Formula; Space group; Case; Method; Remark; Result
amorphous SiO₂ with 4.1×10¹⁴ OH/cm²; -; "reaction O-H* + Hf(NMe2)4 → O-Hf(NMe2)3* + HNMe2 (Hf(NMe2)4 = tetrakis(dimethylamido)hafnium) at a full inhibitor layer of 1,3-dimethylimidazol-2-ylidene (bound by IMe + H* → C5H9N2*; 0.7 per nm²), 1.45 nm² supercell, gas pressure 10 Pa"; transition-state theory on ωB97M-V//r2SCAN+rVV10; "not checked against measurements; from a constrained structure, not a true saddle; one patch of a glass that a learned potential made; the slab has a lower form; with estimated vibrations"; "log10(net TOF / s⁻¹) at 150 °C, without competing reactions 4.0; log10(net TOF / s⁻¹) at 250 °C, without competing reactions 2.8; log10(net TOF / s⁻¹) at 350 °C, without competing reactions 1.5"
(2×1) Si(001) with H termination everywhere else; -; band of the rock of GeH3 bonded to Ge (2 modes per cell) at the reacting site before the step GeH3* → GeH* + H2(g) (at the two atoms of one dimer (Ge-GeH3 and Ge-H)), slab model with a cell area of 2.4 nm²; DFT (PBEsol); "not checked against measurements; rough, from few k-points"; infrared band strength per cell, summed over the two in-plane axes 16 km/mol
Hf₀.₂₅Zr₀.₇₅O₂ (Pca2₁) doped with Ge at 6.25% of the cation sublattice; -; 0 GPa, Zr₂₃Hf₇Ge₂O₆₄ quasirandom supercell, single configuration; r2SCAN+rVV10; not checked against measurements; "cell parameter a 5.288 Å; cell length b 5.030 Å; cell length c 5.061 Å"
amorphous In-Zn-O with In:Zn = 1:1; -; "In atom (bonded to 5 O; to 6 O without the defect; 2.69 Å from the defect) at an O vacancy holding one H (charge +1; as H on metal; the missing O was bonded to 3 In and 1 Zn; nearest metals Zn at 1.9 Å, In at 2.2 Å, In at 2.6 Å, In at 2.7 Å and Zn at 2.7 Å)"; r2SCAN meta-GGA; "not checked against measurements; a learned potential made the glass; without the cell's charged background, about 0.2 eV higher per unit of positive charge; with the core hole its sign may differ"; "initial-state ΔBE(In 1s) vs. the In mean in the defect-free film -0.15 eV; initial-state indium 1s core-electron binding energy minus that of the same atom without the defect 0.07 eV"
clean TiN(100); -; "reaction [C2H3O2]* + Hf(NMe2)4 → NMe2* + [C2H3O2]Hf(NMe2)3* (Hf(NMe2)4 = tetrakis(dimethylamido)hafnium) at a full inhibitor layer of acetic acid (bound by AcOH → C2H3O2* + ½ H2; 5.6 per nm²), 1.78 nm² periodic slab model"; optB88-vdW//r2SCAN+rVV10; "not checked against measurements; from a constrained structure, not a true saddle; its electronic state is in doubt"; activation energy from the adsorbed state 3.39 eV
a-Ga-Zn-O (Ga:Zn = 1:2) containing an H_i defect; -; 156-atom model no. 5; r2SCAN meta-GGA; "a learned potential made the glass; not checked against measurements"; "E_mean over all O sites − E_min (lowest found), charge state +1 0.82 eV; energy scatter (1σ) over all O sites, charge +1 0.33 eV"
gas-phase dissociative ionization e⁻ + SnMe3Cl → SnMe3⁺ + Cl + 2 e⁻; -; -; B2GP-PLYP-D3(BJ)//ωB97X-D3(BJ); not checked against measurements; thermodynamic threshold (T = 0 K) 10.53 eV
isolated neutral Ar–Pb atom pair; -; state: lowest found, ratio: interaction energy / unscreened nuclear repulsion energy; scalar-relativistic r2SCAN; not checked against measurements; "screening function at r = 0.3 Å 0.121; screening function at r = 0.35 Å 0.0951; screening function at r = 0.4 Å 0.0755; screening function at r = 0.45 Å 0.0605; screening function at r = 0.5 Å 0.0492; screening function at r = 0.6 Å 0.0338"
reaction Ru(EtCp)2(g) + 28 N2O(g) → Ru(s) + 14 CO2(g) + 9 H2(g) + 28 N2(g); -; -; rev-vdW-DF2; this method missed its lab check, putting depositions too far uphill; "electronic energy change of the reaction, ΔE -62.01 eV; thermodynamic driving force as ΔG of reaction at 200 °C, each gas at 1 bar -79.60 eV; thermodynamic driving force as ΔG of reaction at 300 °C, each gas at 1 bar -82.67 eV; thermodynamic driving force as ΔG of reaction at 400 °C, each gas at 1 bar -85.81 eV"
one F atom replacing one O atom in a-InGaZnO₄; -; Fermi level at the conduction band edge, reference states ½F₂ and ½O₂, oxygen site with original nearest neighbors Zn (1.96 Å) and In (2.03, 2.08 Å); HISS; "a learned potential made the glass; not checked against measurements; one site in one model; the ion has left its site, so it's more like an interstitial near a neutral vacancy; includes a lasting rearrangement of the glass"; charged-state formation energy (q = -1) -0.95 eV
gaseous SiCpH3; -; name: (cyclopentadienyl)silane; B2GP-PLYP-D3(BJ)//ωB97X-D3(BJ); "not checked against measurements; the ion is at best metastable"; "adiabatic EA -0.59 eV; anion VDE 1.44 eV"
HfAl₂O₅ in the amorphous state; -; one H2O molecule; r2SCAN+rVV10; "not checked against measurements; a learned potential made the glass; for the intact gas, which may also react with the glass; in some cells counted from a lower form of the glass"; "solution energy E_sol at the lowest-energy site (gas-phase reference, negative = bound, median over 5 simulation cells) -0.56 eV; energy of solution from the free gas into the most stable site, zero-point energy included (negative if bound, median of 5 simulation cells) -0.48 eV"
one Na atom on free-standing monolayer 1H-MoTe2 with O in place of one Te of the upper face; -; -; HSE06+rVV10 on r2SCAN+rVV10 geometries; "the same calculation in r2SCAN+rVV10 missed its lab check; a lower path may be missing"; "relative energy of the permeation transition state (reference: isolated atom) 1.99 eV; energy difference between the penetration transition state and an adatom on the pristine sheet, positive if the transition state is higher 3.17 eV"
titanium (Ti); P6₃/mmc; under uniaxial tension along [2-1-10], all other stress components relaxed; r2SCAN meta-GGA; in r2SCAN the structure is unstable, or nearly so, even before it's strained; "energy relative to the unstrained structure at 1% tensile strain 0.8 meV atom⁻¹; energy relative to the unstrained structure at 2.5% tensile strain 4.4 meV atom⁻¹; energy relative to the unstrained structure at 5% tensile strain 15.3 meV atom⁻¹; energy relative to the unstrained structure at 6.2% tensile strain 21.8 meV atom⁻¹; energy relative to the unstrained structure at 7.5% tensile strain 28.1 meV atom⁻¹"
a-Si₃N₄ with 4.3 NH₂/nm² and 4.3 NH/nm²; -; "reaction [CH3O3S]* + HfCl4 → Cl* + [CH3O3S]HfCl3 at a full inhibitor layer of methanesulfonic acid (bound by MeSO3H + NH2* → CH3SO3* + NH3; 3.4 per nm²), less one molecule per cell,, 1.16 nm² supercell, gas pressure 10 Pa"; transition-state theory on rev-vdW-DF2//r2SCAN+rVV10; "not checked against measurements; its edge-sharing tetrahedra may be unusually reactive; one patch of a glass that a learned potential made; the slab has a lower form; with estimated vibrations"; "log10(net TOF / s⁻¹) at 150 °C, without competing reactions -13.5; log10(net TOF / s⁻¹) at 250 °C, without competing reactions -11.1; log10(net TOF / s⁻¹) at 350 °C, without competing reactions -9.5"
one Ir atom on free-standing monolayer 1H-WS2 with two neighbouring S vacancies in the upper face; -; at the transition state for passing through; r2SCAN+rVV10; the highest hop lies on one face, not in the crossing; "z (mid-plane of the sheet = 0) -3.18 Å; Ir Bader charge 0.13 e; Hirshfeld spin moment of Ir 0.67 μB; spin moment of the whole cell (N↑ − N↓) 1 μB; minimum Ir–S distance 2.25 Å; distortion energy of the sheet 0.15 eV"
isolated neutral Ca–W atom pair; -; lowest electronic state obtained, classical binary collision, repulsive part of the potential only, energy in the centre-of-mass frame; scalar-relativistic LDA; not checked against measurements; "transport cross section at 100 eV 4.14 Å²; transport cross section at 300 eV 2.61 Å²; transport cross section at 1000 eV 1.45 Å²; transport cross section at 3000 eV 0.760 Å²"
isolated neutral O–Ta atom pair; -; most stable electronic state found, E = 0 for the dissociated atoms; scalar-relativistic Hartree-Fock; not checked against measurements; "pair interaction energy at an interatomic distance of 0.5 Å 857.4 eV; pair interaction energy at an interatomic distance of 0.6 Å 469.1 eV; pair interaction energy at an interatomic distance of 0.7 Å 261.1 eV"
isolated neutral Cd–Ir atom pair; -; lowest-lying state found, unrestricted orbitals; scalar-relativistic r2SCAN; -; "S² expectation value at an internuclear distance of 0.9 Å 0.76; S² expectation value at an internuclear distance of 1 Å 0.76; S² expectation value at an internuclear distance of 1.1 Å 1.43; S² expectation value at an internuclear distance of 1.2 Å 1.29; S² expectation value at an internuclear distance of 1.3 Å 0.83; S² expectation value at an internuclear distance of 1.4 Å 0.76"
AlMe2Cl adsorbed on bare monoclinic WO3(001); -; non-dissociative adsorption, θ = 0.92 nm⁻²; r2SCAN+rVV10; at best metastable, as a reacted form is lower in r2SCAN+rVV10; "shortest adsorbate–surface Cl–W distance 2.69 Å; shortest adsorbate–surface Al–O distance 1.86 Å; maximum change in Al–Cl bond length upon adsorption 0.167 Å; maximum change in Al–C bond length upon adsorption 0.012 Å"
aluminum (110) surface, bare before adsorption, with 1.1 × 10¹⁴ Cl atoms/cm² adsorbed; -; reaction Cl(g) → Cl(surface), in-plane supercell area: 0.90 nm2; r2SCAN+rVV10; this method missed its lab check; mean energy of reaction for building up this coverage from zero -3.88 eV
clean RuAl(110); -; "surface Ru atom (bonded to 6 Al and 4 Ru, and to Cl of the adsorbate; 0.1 Å above the adsorbate-free surface's top heavy atom; one of 2 alike) beside intact adsorbed SOCl2, adsorbed at an areal density of 1.00/nm²"; r2SCAN ΔSCF on r2SCAN+rVV10 geometries; "its lab check passed, but had no case like this; partly dissociated, with a bond stretched by over 18%; at best metastable, as a reacted form is lower"; "XPS chemical shift of Ru 3d5/2 from the substrate component 0.09 eV; Ru 3d5/2 initial-state shift vs. the substrate line 0.21 eV; relaxation contribution to the Ru 3d5/2 chemical shift with respect to the substrate peak -0.12 eV"
sinoite (disilicon dinitride oxide); -; Va_N defect, charge -2, spin 1/2, about C1 symmetry, nucleus: Si with 1 O at 1.69 Å, 2 N at 1.77 to 1.80 Å and 1 Si at 2.37 Å, 2.37 Å from the atom with the most spin; HSE06 hybrid DFT; -; "Voronoi spin population of the atom 0.176 electrons; local s-channel spin population (PAW-sphere projection) 0.008 electrons; p contribution to the site's PAW-sphere spin magnetisation 0.027 electrons; d-projected spin magnetization within the atom's PAW sphere 0.015 electrons"
gas-phase abstraction from MoO₂Cl₂ by SiH₃ to form MoO₂Cl and SiH₃Cl; -; -; r2SCAN-D4//ωB97X-D3(BJ); the same calculation in ωB97M-V missed its lab check on transition metals' reaction enthalpies; ΔH_r(T = 298 K) -14.9 kJ mol⁻¹
fluorinated monoclinic ZrO2(-111), with 18.0 F per nm²; -; ligand transfer F* + SiCl4 → Cl* + SiFCl3, which hands Cl to a top Zr atom (originally bonded to 5 F and 3 O), 1.33 nm² cell; HSE06-D3(BJ)//r2SCAN+rVV10; "not checked against measurements; includes a rearrangement after desorption; the starting site has a lower form; the surface is metastable, as it has a lower form"; E_des of the gaseous product 0.02 eV
gaseous RuOCl4⁺; -; doublet, rearranged, cation of: tetrachlorooxoruthenium; ωB97X-D3(BJ); -; "ruthenium–oxygen distance 1.602 Å; minimum Ru-Cl distance 2.165 Å"
iridium oxide (IrO₂); P4₂/mnm; F interstitial migration, along [001], the fastest diffusion direction; r2SCAN+rVV10 + harmonic transition-state theory on rescaled r2SCAN geometries and vibrations; "not checked against measurements; most of the impurity would be trapped at vacancies, so a measured diffusivity would be lower"; "common logarithm of the diffusion constant in m² s⁻¹ at 100 °C -11.0; common logarithm of the diffusion constant in m² s⁻¹ at 400 °C -8.9; common logarithm of the diffusion constant in m² s⁻¹ at 800 °C -7.8; effective activation energy of diffusivity, −k_B d(ln D)/d(1/T), at 400 °C 0.36 eV; log₁₀[D₀/(m² s⁻¹)] at 400 °C -6.2"
bare Mo(110); -; inhibitor layer of 1-octanethiol (bound by OctSH → C8H17S* + ½ H2), 1.54 nm² cell; r2SCAN+rVV10; this method missed its lab check on layers' densities and losses; maximum coverage before sites run out or added molecules gain over 2.0 eV less than the first 5.9 molecules per nm²
a-In–Ga–Zn–O with cation ratio In:Ga:Zn = 3:1:1; -; O atom (of those within 4 Å) whose 1s level changes most at an O vacancy (charge 0); r2SCAN with a full core hole; "such values missed their lab check; a learned potential made the glass; some sites may ionize in a larger cell; some sites include a lasting rearrangement of the glass"; "O K-edge absorption centroid shift relative to the same atom without the defect, averaged over 16 sites -0.08 eV; change in centroid energy of an atom's O K-edge absorption on introducing the defect, lowest of 16 sites -0.64 eV; shift in the centre of gravity of the O K-edge absorption with respect to the same atom in the absence of the defect, maximum across 16 sites 0.29 eV; standard deviation (1σ) of the O K-edge absorption centroid shift over 16 sites 0.25 eV; shift of the centroid of the O K-edge absorption (relative to the same atom without the defect, mean over the 3 sites where it's bonded to 3 In) -0.16 eV; O K-edge XAS center-of-mass shift vs. the same atom with no defect (avg. of the 3 sites with 3 O–In and 1 O–Ga bonds) -0.31 eV"
heavily Sb-doped Si₃Ge (P-4m2) with 2.08% substitution on the Ge sublattice (2.5×10²⁰ cm⁻³); -; ordered alloy, periodic dopants in charge state q = 0, undoped lattice parameters from r2SCAN, w/o SOC; TASK on r2SCAN geometries; not checked against measurements; ratio of free-electron concentration to dopant concentration 1
an O vacancy near the interface of amorphous Al2O3 on amorphous SiO2; -; 5.9 Å into the amorphous SiO2 from interface 1, at a site bonded to 2 Si; HISS; "one site in one model; not converged with the cell's size; the same calculation in HSE06 missed its lab check"; "effective correlation energy U_eff at charge state +1 0.26 eV; effective correlation energy U_eff at charge state 0 3.02 eV; effective correlation energy U_eff at charge state -1 0.82 eV"
CH₃ on clean Cu(111); -; non-dissociative adsorption, θ = 1.14 nm⁻²; RPBE; -; shortest adsorbate–surface C–Cu distance 2.28 Å